Computed values

GaSnSr (#194) by r²SCAN -> Ga–Sn nearest-neighbor distance 2.76 Å, Sr–Ga nearest-neighbor distance 3.13 Å, Sr–Sn nearest-neighbor distance 3.43 Å
Hf3MgP4 (#13) by r²SCAN -> Mg–P nearest-neighbor distance 2.60 Å, Hf–P nearest-neighbor distance 2.61 Å
Ac3O6Pd (#2) by r2SCAN shifted to the HSE06 gap -> calculated onset energy in excess of the band gap E_g 0.01 eV, direct optical absorption onset E_onset at 10 μm⁻¹ 1.43 eV, photovoltaic efficiency limit of a 0.5 μm film from direct optical transitions 32.4 %
Br6GdTl3 (#5) by r2SCAN+rVV10 shifted to the HSE06 gap -> principal refractive index at 589 nm (axis nearly normal to the ab plane) 1.95, refractive index at 589 nm in a direction 8° from the a axis 2.02, refractive index along the b axis at 589 nm 2.03
AsBaCrO6 (#149) by HSE06 -> calculated E_g^dir 2.67 eV
AgAuPdSc (#119) by r²SCAN -> mean Sc Bader volume 10.3 Å^3, mean Pd Bader volume 18.6 Å^3, mean Ag Bader volume 17.6 Å^3, mean Au Bader volume 21.4 Å^3
Co3Ir (#65) by r²SCAN -> ΔE_f 0.04 eV/atom
Cd2CP2O6Cl2·5H2O (#2) by r2SCAN+rVV10 shifted to the HSE06 gap -> index of refraction at 589 nm for light polarized almost perpendicular to the ac-plane 1.62, principal refractive index at 589 nm (axis nearly normal to the ab plane) 1.66, refractive index n_a at 589 nm 1.70
LaMg3P3 (R-3) by r²SCAN -> energy above hull (E_hull) 38 meV/atom, cohesive energy E_c 3.82 eV/atom, theoretical density 3.02 g cm⁻³
CoIr2Se6 (Pnnm) by r²SCAN -> Co–Se nearest-neighbor distance 2.37 Å, Ir–Se nearest-neighbor distance 2.45 Å
AuCl8Fe2Tl (#2) by r2SCAN+U+rVV10 shifted to the HSE06 gap -> long-wavelength index of refraction 1.95, clamped-ion dielectric permittivity ε(∞) 3.81, index of refraction n for 589 nm light 2.05, long-wavelength birefringence 0.123, double refraction for 589 nm light 0.148, Abbe's number 10
AuBa4Se3 (#221) by r2SCAN+rVV10 -> magnetization 0.040 T, spin polarisation at the Fermi level 95 %
HgMoO4 (#15) by r²SCAN -> mean Hg Bader volume 19.5 Å^3, mean Mo Bader volume 9.2 Å^3, mean O Bader volume 13.5 Å^3
Li4NpTe8Y3 (#166) by r2SCAN+rVV10 -> mean Bader charge on lithium atoms 0.91 e, mean Bader charge on yttrium atoms 1.86 e, mean Bader charge on neptunium atoms 1.66 e, mean Bader charge on tellurium atoms -1.36 e
Co2Fe5Ni3 (#12) by r²SCAN -> magnetization 2.12 T, spin polarisation at the Fermi level -55 %
Co4Zn3 (#139) by r²SCAN -> plasma frequency 6.58 eV, root-mean-square Fermi velocity 6.30 ×10⁵ m/s, bulk resistivity × electron mean free path 8.44 ×10⁻¹⁶ Ω m², minimum plasma energy ħω_p 5.85 eV, maximum plasma frequency 6.91 eV, ρλ along the most favorable axis 6.95 ×10⁻¹⁶ Ω m²